Ca (single atom) / free-standing pristine 1L 1T-TiS2, where it lands by r2SCAN+rVV10 (remark: the spin state depends on the k-mesh) => μ_Ca (Hirshfeld) 0.00 μ_B, total spin moment M_tot 0.97 μ_B
Ca (single atom) / free-standing pristine 1L 1T-HfSe2, at the transition state for passing through by r2SCAN+rVV10 (remark: the spin state depends on the k-mesh) => μ_Ca (Hirshfeld) 0.07 μ_B, total spin moment M_tot 2 μ_B